Calculated properties

[r2SCAN+rVV10] perovskite SrTiO3 with 2 Hf for Ti in 8 formula units, one quasi-random cell, stress-free (remark: not checked against measurements): E_form from 0.75 perovskite-type SrTiO3 and 0.25 perovskite-type SrHfO3 = 56.4 meV per formula unit